crystal & space group & functional & result & experiment \\
\hline
C$_{24}$H$_{18}$Cl$_{2}$N$_{4}$O$_{2}$ & P$\bar{1}$ & r2SCAN+rVV10 & conduction-band density-of-states effective mass 3.6 m0; effective DOS N$_{c}$ (T = 300 K) 1.7e+20 cm^-3; energy separation between the two lowest conduction bands 0.69 eV; m$_{h}$* 1.6 m0; m$_{dh}$* 2.5 m0; effective valence band density of states (300 K) 9.9e+19 cm^-3 & - \\
PbGeO$_{3}$ & Pm$\bar{3}$m & hybrid DFT (HSE06) & computed band gap 0.9 eV & PbGeO3 (phase not stated): optical gap = 3.94 eV (powder, nanostructure, flower-like microstructures of nanorods 100-300 nm wide, optical absorption edge) \\